Calculated properties

Within HSE06+D3(BJ), GeS2 (P42/nmc) is found to have a calculated smallest direct gap of 2.618 eV.
Within MACE-MPA-0 (machine-learned potential), AgNiMg₂ (Fm3̄m, no. 225) is found to have a formation energy of -0.2 eV/atom.
Al₂Ag₃Y (Cmmm, no. 65) was studied in DFT-PBEsol, where its density of states within about 0.2 eV of the Fermi level equals 0.394 states/eV per atom.
Within PBEsol+U, ErB₂C (Pmma, no. 51) is found to have a net magnetic moment of 0.7 μB/atom.